{"formula": "MgHfNiZn", "sg": "F-43m, no. 216", "case": "(110)-oriented surface, t_film = 8.9 Å", "xc": "HSE06", "density of states within about 0.2 eV of the Fermi level [states/eV per atom]": 0.409}
{"formula": "BaCaSb", "sg": "P4/nmm, no. 129", "case": "(100)-oriented surface, t_film = 9.9 Å", "xc": "PBEsol", "density of states within about 0.2 eV of the Fermi level [states/eV per atom]": 1.261}
{"formula": "Hf4Fe", "case": "(100) film, about 12 Å thick, with Zr for the outermost Hf", "xc": "r2SCAN", "density of states within about 0.2 eV of the Fermi level [states/eV per atom]": 0.937}
{"formula": "Ca4S3", "sg": "R-3m, no. 166", "case": "(10-11)-oriented surface, t_film = 10.2 Å", "xc": "PBEsol", "density of states within about 0.2 eV of the Fermi level [states/eV per atom]": 0.382}
{"formula": "Ti3Ir2NiGa3", "sg": "P-62m", "case": "(10-10) surface, 12.3 Å film", "xc": "r2SCAN", "density of states within about 0.2 eV of the Fermi level [states/eV per atom]": 0.636}
{"formula": "NbAu2Zn3", "sg": "P4/mmm", "case": "(101) surface, 5.5 Å film", "xc": "r2SCAN", "density of states within about 0.2 eV of the Fermi level [states/eV per atom]": 0.532}
{"formula": "Y2CrMoCSi2", "sg": "Cm", "case": "(010) surface, 9.3 Å film", "xc": "optPBE-vdW", "density of states within about 0.2 eV of the Fermi level [states/eV per atom]": 0.574}
{"formula": "IrCo4Pt", "sg": "P-3m1", "case": "(10-10) surface, 4.5 Å film", "xc": "PBEsol", "density of states within about 0.2 eV of the Fermi level [states/eV per atom]": 1.280, "spin polarisation near the Fermi level [%]": -46.76, "largest spin moment on one atom [μB]": 1.961}
{"formula": "Ir8In", "sg": "I4/mmm, no. 139", "xc": "r²SCAN+SOC", "density of states within about 0.2 eV of the Fermi level [states/eV per atom]": 1.044}
{"formula": "MgScCu2Ga2", "sg": "P-3m1, no. 164", "case": "(11-20)-oriented surface, t_film = 8.5 Å", "xc": "vdW-DF3-opt1", "density of states within about 0.2 eV of the Fermi level [states/eV per atom]": 0.526}
{"formula": "W7Ag", "sg": "Cmmm", "case": "(010) surface, 11.1 Å film", "xc": "r2SCAN", "density of states within about 0.2 eV of the Fermi level [states/eV per atom]": 0.676}
{"formula": "D019 Fe3Ga", "case": "(10-10)-oriented surface, t_film = 8.8 Å", "xc": "HSEsol", "density of states within about 0.2 eV of the Fermi level [states/eV per atom]": 0.288, "spin polarisation near the Fermi level [%]": -23.98, "largest spin moment on one atom [μB]": 3.043}
{"formula": "Ni3In4", "sg": "C2/m, no. 12", "case": "(110)-oriented surface, t_film = 7.8 Å", "xc": "r²SCAN+rVV10", "remark": "doubtful", "density of states within about 0.2 eV of the Fermi level [states/eV per atom]": 0.672}
{"formula": "LaYPd2In4", "sg": "Amm2, no. 38", "xc": "v2-sregTM", "density of states within about 0.2 eV of the Fermi level [states/eV per atom]": 0.600}
{"formula": "PtBiS", "sg": "P213, no. 198", "case": "(001)-oriented surface, t_film = 12.6 Å", "xc": "LDA", "density of states within about 0.2 eV of the Fermi level [states/eV per atom]": 0.301}
{"formula": "HfTi2MoN4", "sg": "P-3m1, no. 164", "case": "(11-20)-oriented surface, t_film = 7.3 Å", "xc": "HISS", "density of states within about 0.2 eV of the Fermi level [states/eV per atom]": 0.329}
{"formula": "Ti2NbMo3", "sg": "Amm2, no. 38", "case": "(010)-oriented surface, t_film = 6.5 Å", "xc": "r²SCAN+SOC", "density of states within about 0.2 eV of the Fermi level [states/eV per atom]": 1.263}
{"formula": "ZrCo2Ni4", "case": "(101)-oriented slab, film thickness ~11 Å, plane indexed on the ordered lattice, Pt replacing the outermost Ni atoms", "xc": "PBEsol", "density of states within about 0.2 eV of the Fermi level [states/eV per atom]": 1.090, "spin polarisation near the Fermi level [%]": -45.98, "largest spin moment on one atom [μB]": 1.641}
{"formula": "Ti2Ni2Zn3", "sg": "R-3m, no. 166", "xc": "r2SCAN", "density of states within about 0.2 eV of the Fermi level [states/eV per atom]": 0.401}
{"formula": "ZrGaSe", "sg": "P4/nmm", "case": "(100) surface, 7.3 Å film", "xc": "HSE06", "remark": "doubtful", "density of states within about 0.2 eV of the Fermi level [states/eV per atom]": 0.369}
{"formula": "Ca2Pd6Sb3", "sg": "P-62m, no. 189", "case": "(10-10)-oriented surface, t_film = 6.6 Å", "xc": "v2-sregTM", "density of states within about 0.2 eV of the Fermi level [states/eV per atom]": 0.701}
{"formula": "CaTaN2", "sg": "R-3m, no. 166", "case": "(10-10)-oriented surface, t_film = 5.4 Å", "xc": "r2SCAN", "density of states within about 0.2 eV of the Fermi level [states/eV per atom]": 0.298}
{"formula": "Hf3ZrBi2As2", "sg": "P3m1", "case": "(11-20) surface, 9.8 Å film", "xc": "WC", "density of states within about 0.2 eV of the Fermi level [states/eV per atom]": 0.468}
{"formula": "EuIrSn2", "sg": "Cmcm", "case": "(001) surface, 3.7 Å film", "xc": "HSE06", "density of states within about 0.2 eV of the Fermi level [states/eV per atom]": 0.533, "spin polarisation near the Fermi level [%]": 29.24, "largest spin moment on one atom [μB]": 6.941}
{"formula": "RuIr4Co3", "sg": "P4/mmm", "case": "(110) surface, 7.5 Å film", "xc": "r²SCAN+rVV10", "remark": "doubtful", "density of states within about 0.2 eV of the Fermi level [states/eV per atom]": 0.982, "spin polarisation near the Fermi level [%]": -37.06, "largest spin moment on one atom [μB]": 2.189}
{"formula": "HfTi2Si2", "sg": "P4/mbm, no. 127", "case": "(100)-oriented surface, t_film = 10.3 Å", "xc": "PBEsol", "density of states within about 0.2 eV of the Fermi level [states/eV per atom]": 0.936}
{"formula": "ZrRh5Al4", "case": "(101) film, about 9 Å thick (on the ordered crystal's own axes), with In for the outermost Al", "xc": "r2SCAN", "density of states within about 0.2 eV of the Fermi level [states/eV per atom]": 0.450}
{"formula": "Ta3Mo4", "sg": "R-3m, no. 166", "case": "(0001)-oriented surface, t_film = 13.0 Å", "xc": "N12", "density of states within about 0.2 eV of the Fermi level [states/eV per atom]": 0.773}
{"formula": "Hf5N4", "sg": "I4/m, no. 87", "case": "(001)-oriented surface, t_film = 9.1 Å", "xc": "r²SCAN+SOC", "density of states within about 0.2 eV of the Fermi level [states/eV per atom]": 0.385}
{"formula": "Zr4NS", "case": "(110) film, about 8 Å thick ({100} on the underlying tetragonal axes), with Te for the outermost S", "xc": "PBEsol", "density of states within about 0.2 eV of the Fermi level [states/eV per atom]": 0.777}
{"formula": "ZrAu2Al", "sg": "P63/mmc, no. 194", "case": "(10-10)-oriented surface, t_film = 3.8 Å", "xc": "r2SCAN", "density of states within about 0.2 eV of the Fermi level [states/eV per atom]": 1.101}
{"formula": "TaMo", "sg": "C2/m, no. 12", "case": "(100)-oriented surface, t_film = 15.9 Å", "xc": "PBEsol", "remark": "doubtful", "density of states within about 0.2 eV of the Fermi level [states/eV per atom]": 0.704}